Computed values

Task: estimate the PBEsol on r²SCAN+rVV10 geometries result for an unsupported 8-cation-layer ZrO₂ (100) slab cleaved from the tetragonal P42/nmc phase (2 adsorbed H₂O per face per 37 Å² surface unit cell, indices based on a 3.6 × 3.6 × 5.2 Å unit cell) (remark: not checked against measurements; sensitive to the arrangement of H).
Answer: absolute vacuum-level difference between the two surfaces 0.00 eV

Task: estimate the HSE06 on r²SCAN+rVV10 geometries result for a free-standing (010) film of 6 cation layers cut from monoclinic (P21/c) HfO2 (with 1 H2O taken up on each face per 26 Å² cell) (remark: not checked against measurements; sensitive to the arrangement of H).
Answer: absolute vacuum-level difference between the two surfaces 0.31 eV and ionisation energy change ΔIE from the bare film (bulk band-edge reference, two-face average) -1.32 eV

Q: What does r²SCAN on r²SCAN+rVV10 geometries give for an M-phase (P21/c) Hf₀.₅Zr₀.₅O₂ (100) film with 6 layers of metal ions and vacuum on both sides (layered Hf/Zr ordering, 2 adsorbed H₂O per face, 27 Å² surface cell) (remark: not checked against measurements; sensitive to the arrangement of H)?
A: The absolute vacuum-level difference between the two surfaces is 0.00 eV.